Calculated properties

With vdW-DF3-opt2, we obtain for Ni2SbSn in P-6m2 ((0001)-plane biaxial strain: +1.2%) a mean atomic volume of 17 Å³/atom. Calculations on B2AsSb in R3m (-1.5% uniaxial strain along [1-100]) with GW (G₀W₀@HSE06) yield a theoretical bandgap energy of 1.1 eV. Calculations on BHfSTi in P-3m1 with LDA yield a density of states within about 0.2 eV of the Fermi energy of 0.493 states/eV per atom. With LAK, we obtain for CuNiTa in P6_3/mmc (lattice fixed to that of TaIrNi) a density of states within about 0.2 eV of the Fermi energy of 0.666 states/eV per atom and a highest spin moment of any atom of 0.000 μ_B. With rVV10, we obtain for P2Sn2Te5 in P-3m1 an elastic constant C44 of 37.72 GPa and a Poisson's ratio (Voigt–Reuss–Hill average) of 0.250. As measured, ZnSe (sphalerite, F-43m) has a band gap of 2.58 eV (at Γ). With HSE06, we obtain for ZnSe in R3m a theoretical bandgap energy of 2.4 eV. With SevenNet-l3i5 (machine-learned potential), we obtain for Ag2La2O5 in C2/m ((100)-plane biaxial strain: -1.5%) (remark: without LO-TO splitting) a maximum zone-center phonon frequency (no LO-TO splitting) of 542 1/cm. With LAK, we obtain for GaMg3N in Pm-3m a density of states within about 0.2 eV of the Fermi energy of 0.279 states/eV per atom. With r²SCAN, we obtain for Ca4OPSb in I4mm a theoretical bandgap energy of 1.5 eV. Calculations on CoGa2V in P4/mmm with WC yield a density of states within about 0.2 eV of the Fermi energy of 0.633 states/eV per atom and a ⟨vF⟩ of 2.971 10⁵ m/s. Calculations on Mo2ReTe8Ti in Pmm2 with HSE06 (remark: doubtful: the cells may be in different spin or electronic states, so their differences needn't come from the stated change) yield a net magnetic moment μ of 0.0 μB per atom. Calculations on Pt3Al in Pm-3m (+1.6% biaxial strain in the (110) plane) with CHGNet 0.3.0 (machine-learned potential) yield a lowest q = 0 optical phonon frequency ν_opt (minus sign if imaginary) of 48.53 1/cm. Calculations on AgGaGeSe4 in I-4 (under uniaxial strain of +2.4% in the [100] direction) with PBEsol (remark: doubtful) yield a direction-averaged optical dielectric constant of 9.579 and a directionally averaged long-wavelength refractive index of 3.095. Calculations on Al4As2NP in I-4 with PET-OMAD-S+D3(BJ) (machine-learned potential) yield a Voigt–Reuss–Hill shear modulus of 45.52 GPa, a Young's modulus E in the Hill approximation of 118.5 GPa, an elastic constant C11 of 139.9 GPa, an elastic constant C12 of 80.21 GPa, an elastic constant C13 of 80.35 GPa and an elastic constant C33 of 137.2 GPa. Calculations on AlAs2GaIn2PSb in Cm with r2SCAN+D3(BJ) yield a reciprocal of the direction-averaged inverse hole effective mass of 0.124 m_e and an In2GaAlAs3P–In2GaAlSb3P mixing energy (Cm endmembers as reference) of 21.88 meV per atom. With MEAM (force field), we obtain for B19 PtV in Pmma (remark: without LO-TO splitting) a maximum zone-center phonon frequency (no LO-TO splitting) of 334 1/cm. With PET-OMAD-S (machine-learned potential), we obtain for Ti6PtAg in Pm-3 a mean atomic volume of 16 Å³/atom. With HSE06, we obtain for GeLa4P in P4/mmm a density of states within about 0.2 eV of the Fermi energy of 0.545 states/eV per atom. Calculations on Na4H4TeS3 in Cm with r²SCAN yield a theoretical bandgap energy of 1.0 eV. With r²SCAN, we obtain for Fe2InSc in Fm-3m (remark: doubtful) a lowest q = 0 optical phonon frequency ν_opt (minus sign if imaginary) of -320.3 1/cm. With PBE0, we obtain for LiAg2NbSe2S2 in P2 a largest normal-mode wavenumber at the simulation cell's Brillouin-zone center of 438.0 1/cm and a LiAg2NbSe4–LiAg2NbS4 mixing energy (P-42m endmembers as reference) of -2.261 meV per atom. Calculations on CdCu2S2SnTe2 in Fmm2 (P = 2 GPa) with r²SCAN yield a mean atomic volume of 25 Å³/atom. With HSE06, we obtain for CuAu-I-type MnPd (remark: not the ground state) a lowest q = 0 optical phonon frequency ν_opt (minus sign if imaginary) of 187.6 1/cm. Calculations on In6As2SeS3 in C2 with r²SCAN yield a bulk elastic modulus of 65 GPa.